- Al(CH3)3_ads → Al(CH3)2_ads + CH3_ads on the Mo(321) slab (areal density of preadsorbed CH3 = 7.2 nm⁻²), periodic surface cell of 1.11 square nanometres: rev-vdW-DF2 (remark: this method missed its lab check on clean surfaces' barriers; the saddle has no imaginary mode on a rigid slab; the layer rearranges into a higher form than its reference, and a lower one may exist; the search may have missed a lower arrangement of the layer; it binds differently on the clean surface; the clean surface's value is doubtful) E_TS(covered) − E_TS(clean), both relative to the gas phase 2.63 eV
- adsorbed H2O2 → adsorbed OOH + adsorbed H on Rh(111) bearing 2.5 Me-amd ligands per nm², 1.57 nm² cell, Me-amd: N,N'-dimethylacetamidinate: RPBE//rev-vdW-DF2 (remark: a reactant or product has no intact minimum; the clean surface's value is doubtful; the clean surface's cell may differ in width) E_TS(covered) − E_TS(clean), both relative to the gas phase 0.00 eV